bcc Au (111), 17.8 Å film; PBE+SOC; density of states within about 0.2 eV of the Fermi level: 0.318 states/eV per atom
Fe3PtNi2 (100) (space group C2/m), 3.8 Å film; DFT-PBEsol; density of states within about 0.2 eV of the Fermi level: 1.130 states/eV per atom; spin polarisation near the Fermi level: -65.20 %; largest spin moment on one atom: 2.980 μB
4H hexagonal Ag; PW91; density of states within about 0.2 eV of the Fermi level: 0.277 states/eV per atom; mean Fermi velocity: 13.75 10⁵ m/s
Ta2AsP, (010) film, about 8 Å thick ({100} on the underlying tetragonal axes), with Sb for the outermost As; r²SCAN+SOC; density of states within about 0.2 eV of the Fermi level: 0.527 states/eV per atom